First-principles data

Compound	System	Theory	Remark	Energy of mixing from InSbSeTe2 and InSbSTe2 as such sheets [meV/atom]
In3Sb3SeS2Te6	two-dimensional crystal	DFT-PBEsol	doubtful: the cell and its end members may not have kept one structure	-0.562